Pd8 Ta1 Ti2 (C2/m) / DFT (r2SCAN) / partial DOS of Ti 3d states at E_F per eV and Ti atom 0.85 / partial DOS of Ta 5d states at E_F per eV and Ta atom 0.64 / partial DOS of Pd 4d states at E_F per eV and Pd atom 0.18
Ti4RhC2S (P-6m2) / DFT (r2SCAN) / unscreened Drude plasma energy 3.15 eV / minimum unscreened ħω_p over polarizations 1.92 eV / lowest plasmon energy 10.17 eV / solar absorptance α_s (opaque) 45 % / luminous transmittance of a 10 nm thick film 24 % / bandwidth of hyperbolic dispersion 0.00 eV
Ga2 Gd1 (P6/mmm) / DFT (r2SCAN) / average QTAIM atomic volume of Gd 19.3 Å3 / average QTAIM atomic volume of Ga 22.3 Å3
Ag3 Au1 Te2 (I4_132) / r²SCAN shifted to the HSE06 gap / long-wavelength index of refraction 3.79 / clamped-ion dielectric permittivity ε(∞) 14.4 / real refractive index (589 nm) 4.05 / lowest photon energy with direct absorption coefficient α_dir ≥ 1 μm⁻¹ 0.76 eV / calculated onset–gap separation (E_onset − E_gap) 0.16 eV / lowest photon energy with direct absorption coefficient α_dir ≥ 10 μm⁻¹ 1.49 eV
Mo1 O4 Y1 (C2/c) / r²SCAN+U / paramagnetic Curie temperature θ_p -10 K
N8 O6 P6 Ra3 (P-3) / DFT (r2SCAN) / number of electrons in occupied 3p states per P atom 1.4 / P 3p-band center vs. VBM (occupied states) -6.72 eV / number of electrons in occupied 2p states per O atom 5.1 / O 2p-band center vs. VBM (occupied states) -3.63 eV / number of electrons in occupied 2p states per N atom 4.5 / N 2p-band center vs. VBM (occupied states) -3.67 eV
Gd(NO3)(OH)2 (P21) / r²SCAN+rVV10 / electric field gradient V_zz at Gd 8.76 ×10²¹ V/m² / gadolinium electric field gradient (EFG) asymmetry parameter 0.98 / Gd quadrupolar coupling magnitude 269 MHz / position of the highest-frequency peak in the gadolinium NQR spectrum 155 MHz / electric field gradient V_zz at N -0.82 ×10²¹ V/m² / nitrogen electric field gradient (EFG) asymmetry parameter 0.89
Ag4 Al3 Mg1 (C2/m) / DFT (r2SCAN) / number of electrons in occupied 4d states per Ag atom 9.8 / E_F-referenced center of mass of the occupied Ag 4d partial DOS -6.03 eV / number of electrons in occupied 3p states per Al atom 2.7 / E_F-referenced center of mass of the occupied Al 3p partial DOS -3.90 eV